Calculated properties

| formula | case | method | remark | activation barrier relative to the adsorbed reactant [eV] | E_TS − E(separately adsorbed products) [eV] |
|---|---|---|---|---|---|
| the reaction HCOOH* → HCOO* + H* on Ru(0001) precovered with 1.9 chd per nm² | 1.59 nm² cell, chd: 1,3-cyclohexadiene | rev-vdW-DF2 | this method missed its lab check on clean surfaces' barriers | 0.15 | 1.33 |